{"compound": "alpha-quartz SiO2", "system": "magnesium–phosphorus defect pair (Mg_Si–P_Si), charge 0, spin 1/2, about C1 symmetry, nucleus: Mg with 4 O at 1.83 to 1.99 Å, part of the defect, 1.99 Å from the atom with the most spin", "method": "HSE", "remark": "HSE06, which gave the structure, may spread the hole too far; the isotropic part lacks core polarization", "²⁵Mg isotropic hyperfine coupling constant [MHz]": 3.34, "anisotropic ²⁵Mg hyperfine coupling constant b (A∥ = a + 2b) [MHz]": -0.22}
{"compound": "MgO", "space_group": "Fm-3m", "system": "P on O's site, charge 0, spin 1/2, about D3d symmetry, nucleus: Mg with 5 O at 1.95 to 2.18 Å and 1 P at 2.31 Å, 2.31 Å from the atom with the most spin, mean of 6 alike", "method": "DD-PBE0 on HSE06 geometries", "remark": "the isotropic part lacks core polarization", "²⁵Mg isotropic hyperfine coupling constant [MHz]": -4.34, "anisotropic ²⁵Mg hyperfine coupling constant b (A∥ = a + 2b) [MHz]": -0.98}